r²SCAN+D3(BJ)-ATM gives Sr2HfPtO6 (space group C2/m) (biaxial ε∥ = +1.5%, (001) plane) a one-third of the trace of the high-frequency dielectric tensor of 5.131 and a directionally averaged long-wavelength refractive index of 2.265.

GGA-PBEsol predicts that Rb3K3TeS2Se3 (space group R3) (remark: doubtful) has a one-third of the trace of the high-frequency dielectric tensor of 3.699 and a directionally averaged long-wavelength refractive index of 1.923.